{"formula": "maleevite (BaSi₂B₂O₈)", "xc": "r2SCAN", "mass per unit volume [g/cm^3]": 3.75, "energy above the convex hull of competing phases [meV/atom]": -14, "cohesion energy [eV atom⁻¹]": 6.57}
{"formula": "LuYAl2O6", "sg": "Pmn21", "xc": "G0W0@r2SCAN", "theoretical difference between the direct and fundamental G0W0 band gaps without excitonic effects [eV]": 0.05}